First-principles data

Ni₂P (space group I4/mcm), with the lattice vectors of Ni₂B | BLYP | density of electronic states g(E) within roughly 0.2 eV on either side of the Fermi level: 0.292 states/eV per atom
InZn₂Sb₂ (space group P3̄m1) | GGA-PBEsol | density of electronic states g(E) within roughly 0.2 eV on either side of the Fermi level: 0.314 states/eV per atom
RuSr₃O₆ (space group C2/m), ε = -1.5% along [100], all other strain components zero | WC | density of electronic states g(E) within roughly 0.2 eV on either side of the Fermi level: 0.479 states/eV per atom | spin polarization around the Fermi energy: 92.85 % | largest local magnetic moment (spin contribution): 1.214 μB
Zr₂Te (space group Cmcm) | HSE06 | density of electronic states g(E) within roughly 0.2 eV on either side of the Fermi level: 0.405 states/eV per atom
AuCu₂Te₆ (space group P3̄1m) | OFR2 | density of electronic states g(E) within roughly 0.2 eV on either side of the Fermi level: 0.498 states/eV per atom
ordered Ta₀.₅Nb₀.₅CoSi₂ (space group P4̄m2) | HSE06 | density of electronic states g(E) within roughly 0.2 eV on either side of the Fermi level: 0.498 states/eV per atom
CoRhMnHf (space group F4̄3m) | OFR2 | density of electronic states g(E) within roughly 0.2 eV on either side of the Fermi level: 0.366 states/eV per atom | Fermi-surface average of vF: 3.924 10⁵ m/s | spin polarization around the Fermi energy: 66.04 % | largest local magnetic moment (spin contribution): 3.685 μB
W₅Mo₄ (space group C2/m) | r²SCAN | density of electronic states g(E) within roughly 0.2 eV on either side of the Fermi level: 0.475 states/eV per atom
Ti₂FeSi₂ (space group Immm) | r²SCAN | density of electronic states g(E) within roughly 0.2 eV on either side of the Fermi level: 0.685 states/eV per atom | Voigt–Reuss–Hill shear modulus: 113.1 GPa | modulus of elasticity (Hill average): 281.2 GPa | polycrystalline Poisson's ratio ν (Hill average): 0.243 | polycrystalline longitudinal sound velocity: 8.133 km s⁻¹ | transverse wave speed cT in a polycrystalline solid: 4.739 km s⁻¹
Pt₂CoFe₃ (space group C2/m) | GGA-PBEsol | density of electronic states g(E) within roughly 0.2 eV on either side of the Fermi level: 0.955 states/eV per atom | spin polarization around the Fermi energy: -39.88 % | Voigt–Reuss–Hill shear modulus: 87.46 GPa | modulus of elasticity (Hill average): 231.4 GPa | largest local magnetic moment (spin contribution): 2.772 μB | polycrystalline Poisson's ratio ν (Hill average): 0.323
Nb₂CSb MAX phase | r2SCAN+SOC | density of electronic states g(E) within roughly 0.2 eV on either side of the Fermi level: 0.504 states/eV per atom
Y4Ag2ZnGa (space group R-3m), +1.12% shear strain between [1-100] and [11-20] | GGA-PBEsol | density of electronic states g(E) within roughly 0.2 eV on either side of the Fermi level: 0.926 states/eV per atom | strain energy per atom: 0.270 meV atom⁻¹ | shearing stress (τ): 0.350 GPa
NiMn₄ (space group I4/m) | GGA-PBEsol (remark: doubtful) | density of electronic states g(E) within roughly 0.2 eV on either side of the Fermi level: 1.450 states/eV per atom
BiIn₄ (space group P3̄m1) | r²SCAN | density of electronic states g(E) within roughly 0.2 eV on either side of the Fermi level: 0.405 states/eV per atom
LuScP2 (space group R-3m) | r²SCAN | density of electronic states g(E) within roughly 0.2 eV on either side of the Fermi level: 0.098 states/eV per atom
B2 FeCo | mBEEF | density of electronic states g(E) within roughly 0.2 eV on either side of the Fermi level: 0.418 states/eV per atom | Fermi-surface average of vF: 5.787 10⁵ m/s | spin polarization around the Fermi energy: -37.88 % | largest local magnetic moment (spin contribution): 2.981 μB; vs measured: ordered moment 2.9 μB (for Fe)
CoAu3Al4 (space group P-3m1), on the lattice of CoAu3Sn4 | HSE12s+SOC (remark: doubtful: the run may have ended in a false, metastable or unconverged electronic or spin state) | density of electronic states g(E) within roughly 0.2 eV on either side of the Fermi level: 0.429 states/eV per atom
Pd2CuGa (space group P4/mmm) | GGA-PBEsol | density of electronic states g(E) within roughly 0.2 eV on either side of the Fermi level: 0.184 states/eV per atom | Fermi-surface average of vF: 6.254 10⁵ m/s | Voigt–Reuss–Hill shear modulus: 70.04 GPa | modulus of elasticity (Hill average): 186.1 GPa | elastic tensor component C11: 259.5 GPa | elastic tensor component C12: 130.4 GPa
Ga₂Lu₆N (space group Fm3̄m) | GGA-PBEsol | density of electronic states g(E) within roughly 0.2 eV on either side of the Fermi level: 0.768 states/eV per atom | Voigt–Reuss–Hill shear modulus: 49.00 GPa | modulus of elasticity (Hill average): 120.8 GPa | elastic tensor component C11: 133.4 GPa | elastic tensor component C12: 46.00 GPa | elastic tensor component C44: 52.87 GPa
1T-SiTe₂, +1.5% [112̄0] uniaxial strain | r2SCAN+rVV10 | density of electronic states g(E) within roughly 0.2 eV on either side of the Fermi level: 0.391 states/eV per atom | Fermi-surface average of vF: 5.117 10⁵ m/s
TaTi₅ (space group P6̄2m), +2.4% [0001] uniaxial strain | WC | density of electronic states g(E) within roughly 0.2 eV on either side of the Fermi level: 1.551 states/eV per atom
SnHfSSe₃, two-dimensional structure, with the lattice vectors of TiSnSSe₃ | r²SCAN | density of electronic states g(E) within roughly 0.2 eV on either side of the Fermi level: 0.132 states/eV per atom
Ni₄PdTi (space group F4̄3m), ε = +2.4% along [001], all other strain components zero | WC | density of electronic states g(E) within roughly 0.2 eV on either side of the Fermi level: 1.109 states/eV per atom
In₆AuNiCoPd (space group Pm) | r²SCAN | density of electronic states g(E) within roughly 0.2 eV on either side of the Fermi level: 0.335 states/eV per atom